Simulation summary

According to PET-MAD-S 1.6 (machine-learned potential), Cu2Ag2Al (I4/mmm) has a lowest optical phonon at the zone centre (negative if imaginary) of 92.21 cm⁻¹.

According to r2SCAN+rVV10, LaFBr2 (P63/mmc) (-0.75% uniaxial strain along [11-20]) has an energy relative to the unstrained cell of 0.360 meV/atom and a uniaxial stress, positive in tension of -0.577 GPa.